Calculated properties

At the r2SCAN+D3(BJ) level, tungsten thiotetrabromide in P-1, No. 2 (remark: doubtful) shows a mean electron effective mass of 3.70 m_e.

At the HSE06+D3 level, zirconium disulfide in P6<sub>3</sub>mc, No. 186 (under biaxial strain of -1% in the (0001) plane) shows a lattice constant a of 3.626 Å, a lattice constant c of 12.19 Å, a density of 3.718 g/cm³, a mean distance to the nearest neighbour of 2.548 Å, a shortest distance from Zr to its first shell of neighbours of 2.548 Å and a longest distance from Zr to its first shell of neighbours of 2.549 Å. Experimentally, unstrained ZrS2 (hexagonal, P-3m1) has a density of 3.87 g/cm³.

At the r2SCAN meta-GGA level, CuSiSbS in R3m shows an onset of strong absorption (10 per μm) of 1.805 eV, a reflectance at 589 nm of 36.14 %, a refractive index at 589 nm of 3.845, an extinction coefficient at 589 nm of 0.782, a refractive index at 193 nm of 1.774 and an extinction coefficient at 193 nm of 2.234.

According to optB88-vdW, In<sub>4</sub>GaAlN<sub>3</sub>As<sub>3</sub> in Cm, No. 8 has a density of states within about 0.4 eV of the Fermi level of 0.172 states/eV per atom.

According to GGA-PBEsol, yttrium fluoride in Pmmn, No. 59 (remark: doubtful) has a hole mass (harmonic mean over directions) of 1.789 m_e.

According to HISS, ZrVS<sub>3</sub>Se in Pm, No. 6 (remark: doubtful: the run may have ended in a false, metastable or unconverged electronic or spin state) has a largest spin moment on one atom of 1.715 μB.

At the SevenNet-l3i5 (machine-learned potential) level, LaLuCu<sub>2</sub>O<sub>4</sub> in P-3m1, No. 164 shows a lowest optical phonon at the zone centre (negative if imaginary) of 29.47 cm⁻¹.

According to WC, PdCu<sub>2</sub>Si in Amm2, No. 38 (remark: doubtful) has a mean Fermi velocity of 6.885 10⁵ m/s.

At the OFR2 level, 5H-BaCrO3 in P-3m1 (on the lattice of BaVO3) shows a density of states within about 0.4 eV of the Fermi level of 0.464 states/eV per atom, a spin polarisation near the Fermi level of 98.90 % and a largest spin moment on one atom of 2.143 μB.

At the HSE06 hybrid DFT level, V11Co in Immm (+1.2% uniaxial strain along [001]) shows a calculated band gap of 0.00 eV.

According to vdW-DF3-opt2, Hf<sub>2</sub>C in P-3m1, No. 164 has a volume of 16.2 Å³/atom.

According to HSE06+D3(BJ), Bi<sub>3</sub>TeS<sub>2</sub> in P-3m1, No. 164 (remark: doubtful: it includes the strain energy of another functional's geometry) has a formation energy of -0.30 eV/atom.

According to r2SCAN meta-GGA, ZrNi<sub>2</sub>In<sub>5</sub> in I4/mmm, No. 139 (under biaxial strain of +1% in the (001) plane) has a lattice constant a of 4.385 Å, a lattice constant c of 15.75 Å, a density of 8.582 g/cm³, a mean distance to the nearest neighbour of 2.740 Å, a shortest distance from In to its first shell of neighbours of 2.620 Å and a longest distance from In to its first shell of neighbours of 3.212 Å.

According to PBEsol+D3(BJ), CsAgO<sub>2</sub> in Pmmm, No. 47 has a mean electron effective mass of 0.91 m_e.

At the r2SCAN meta-GGA level, CrFe<sub>2</sub>Pt in I-4m2, No. 119 (remark: doubtful) shows a volume of 13.2 Å³/atom.

At the MACE-MPA-0 (machine-learned potential) level, WMn<sub>2</sub>Al in P4/mmm, No. 123 shows a volume of 12.9 Å³/atom.

At the rigid-ion Morse (force field) level, SrAl<sub>2</sub>SnO<sub>6</sub> in R32, No. 155 shows a lowest optical phonon at the zone centre (negative if imaginary) of -171.4 cm⁻¹.

At the r2SCAN meta-GGA level, TaFe<sub>3</sub> in Pm-3m, No. 221 (remark: doubtful) shows a volume of 12.8 Å³/atom.

According to r2SCAN meta-GGA, Mg<sub>4</sub>ZnSeTe<sub>4</sub> in Cm, No. 8 (under biaxial strain of +0.75% in the (001) plane) has an energy relative to the unstrained cell of 0.617 meV/atom and a mean in-plane stress, positive in tension of 0.421 GPa.

At the HSE06 hybrid DFT level, hexagonal close-packed aluminum shows a bulk modulus of 79 GPa. When Al (Fm-3m) is measured, the bulk modulus is 70 GPa.

At the MACE-MPA-0 (machine-learned potential) level, Fe5Al4Ge in P4/mmm (remark: without LO-TO splitting) shows a highest zone-center phonon frequency of 300 cm-1.

According to DD-r2SCANH, Fr<sub>3</sub>YLu<sub>2</sub>S<sub>6</sub> in C2/m, No. 12 has a calculated smallest direct gap of 4.075 eV.

According to MACE-MPA-0 (machine-learned potential), Sc2Ag5 in I4/mmm (remark: without LO-TO splitting) has a highest zone-center phonon frequency of 185 cm-1.

At the BEEF-vdW level, L12 MnPt<sub>3</sub> (↑↑ spin arrangement) shows a largest spin moment on one atom of 3.887 μB. As measured, MnPt3 (Pm-3m) has an ordered moment of 3.72 μB (for Mn, Mn site, incompletely ordered alloy, polarized neutron diffraction).

According to DD-RSH-CAM, vacancy-ordered double perovskite rubidium hexachloroplatinate (under biaxial strain of +1% in the (001) plane) has a calculated band gap of 4.98 eV.

According to MACE-MPA-0 (machine-learned potential), Re<sub>3</sub>Si in Pm-3n, No. 223 (remark: without LO-TO splitting) has a highest zone-center phonon frequency of 320 cm-1.

According to G0W0+BSE, SNF in P-421c has a binding energy of the lowest direct exciton of 1.608 eV, an energy of the lowest bright exciton of 4.608 eV, an onset of strong absorption (10 per μm) of 5.137 eV, a reflectance at 589 nm of 8.779 % and a refractive index at 589 nm of 1.842.

At the r2SCAN meta-GGA level, Co<sub>2</sub>Cu<sub>2</sub>Ni<sub>3</sub> in Cm, No. 8 shows a formation energy of 0.08 eV/atom.

At the GGA-PBEsol level, As4SnS8 in F-43m (at 4.5 GPa) shows a hole mass (harmonic mean over directions) of 0.641 m_e and a median energy of the optical transitions of 3.547 eV.

According to rev-vdW-DF2, tetracyanoethylene in Pm-3m, No. 221 has an energy relative to the P21/c structure of -311.6 meV/atom.

According to BEEF-vdW, YPt<sub>2</sub>Ni in P4/mmm, No. 123 has a formation energy of -0.80 eV/atom.

According to r2SCAN meta-GGA, Co<sub>2</sub>MnGa in P4/mmm, No. 123 (P4/mmm atomic arrangement with 33% mixed pairs) has a volume of 11.7 Å³/atom.